Computed values

HISS gives tetragonal CuGe2MnY (I-4m2) (-0.75% [110] uniaxial strain) a net spin moment of 0.81 μB per atom.
r2SCAN predicts that cubic FeOZr3 (Pm-3m) (remark: not the ground state) has a net spin moment of 0.49 μB per atom.